| Formula | System | Theory | Remark | Length of the breaking Ru-C bond in the transition state [Å] | Absolute value of the transition-state imaginary frequency, frozen slab [1/cm] | net QTAIM charge on the adsorbate in the transition state [e] | Zero-point energy contribution to the forward activation barrier [eV] |
|---|---|---|---|---|---|---|---|
| reaction Ru(hfac)2(CO)2* → Ru(hfac)2(CO)* + CO* on Ru(0001) precovered with 5.0 H per nm² | 1.59 nm² cell, hfac: hexafluoroacetylacetonate | rev-vdW-DF2 | the search may have missed a lower arrangement of the layer | 2.52 | 82 | -1.52 | 0.02 |